{"formula": "Ti5Fe4Ga (1 0 1)", "sg": "P4/mmm", "case": "film 5.7 angstroms in thickness", "xc": "DFT (PBEsol)", "density of states N(E) averaged over approximately E_F ± 0.2 eV [states/eV per atom]": 1.030}
{"formula": "Ba2P7I", "sg": "P21/m", "case": "sulfur dopant on a phosphorus site (site 5 of 5), on 1 of 28 sublattice sites", "xc": "AM05", "net spin magnetic moment per cell [μ_B]": 1, "maximum atom-resolved spin moment [μ_B]": 0.316}
{"formula": "TaMo3Se6Te2", "sg": "P1", "xc": "rVV10", "density of states N(E) averaged over approximately E_F ± 0.4 eV [states/eV per atom]": 0.412}
{"formula": "SnSiGe2", "sg": "Pmc21", "case": "Al substituting for Sn (site 2 of 2), 1 in 8", "xc": "HSE06 hybrid DFT", "theoretical max. energy gap near E_F [eV]": 0.286, "theoretical ε(lowest unoccupied) − ε(highest occupied) [eV]": 0.000}